Computed values

At the GGA-PBEsol level, the (110) surface of Ru4RhPt3 (P4mm) (7.6 Å film) shows a workfunction of 5.34 eV. According to GGA-PBEsol, the (100) surface of MgHgSe2 (Pna21) (7.4 Å film) has an E_vac − E_CBM of 4.36 eV. According to HSE, a (11-20) film of ScPdSi (about 11 Å thick (on the ordered crystal's own axes), with Ag for the outermost Pd) has a calculated bandgap of 0.00 eV. According to HSE12, Ti6N2O (P-31m) has a N(E) within ~0.4 eV of E_F of 0.360 states/eV per atom. At the HSE level, the cubic NV3Zn2(001) surface (P4132) (9.7 Å thick film) shows a workfunction of 3.97 eV. At the PBEsol+D3 level, monoclinic ordered Cd0.4Hg0.4Zn0.2Se0.4S0.6 (Cm) (remark: doubtful: it includes the strain energy of another functional's geometry) shows a mixing energy relative to Cd2Hg2ZnS5 and Cd2Hg2ZnSe5 in the Cm structure of -1.196 meV/atom. According to PET-OMat-S (machine-learned potential), Fe4PdNi7 (P-1) has an average volume per atom of 11.5 Å3/atom. At the MACE-MPA-0 (machine-learned potential) level, Cd replacing Mg in tetragonal BeMgP4Si2 (I-4) (1-in-4 replacement) shows an energy of substitution of 0.84 eV. According to HSE, a (110) film of RhPt2Al3 (about 8 Å thick) has a calculated bandgap of 0.00 eV. At the r²SCAN level, Mo replacing Zr in t-zirconia (1-in-8 replacement) shows a net spin magnetisation per cell of 2 μ_B and a maximum local spin moment of 1.668 μ_B. According to r2SCAN+SOC, Nb replacing Ta (next to 12 Co, 1 Ta and 3 W) in trigonal Co8Ta3W (P3m1) (1-in-9 replacement) has a N(E) within ~0.4 eV of E_F of 1.370 states/eV per atom. At the MVS level, P replacing Se in orthorhombic AgAlSSe (I212121) (1-in-8 replacement) shows a net spin magnetisation per cell of 1.033 μ_B and a maximum local spin moment of 0.240 μ_B. According to SevenNet-l3i5 (machine-learned potential), Co2PdNi2 (R3m) has a second-order elastic constant C44 of 66.35 GPa and a Poisson's ratio (Hill) of 0.321. At the SevenNet-l3i5 (machine-learned potential) level, HfNiGe (F-43m) shows a formation energy from the elements of -0.69 eV atom⁻¹. According to r2SCAN+rVV10, the rock-salt tantalum carbide(001) surface (6.7 Å thick film) (remark: doubtful: it includes the strain energy of another functional's geometry) has a surface energy of 1.97 J/m^2. Experiment gives TaC (phase not stated) a mean surface energy of 1.29 J/m² (1373 K). At the GGA-PBEsol level, trigonal KNbO9Rb2Ta2 (P3m1) shows a G_H of 40.79 GPa, an E_VRH of 111.5 GPa, a second-order elastic constant C11 of 255.1 GPa, a second-order elastic constant C12 of 102.6 GPa, a second-order elastic constant C13 of 70.95 GPa and a second-order elastic constant C33 of 261.4 GPa.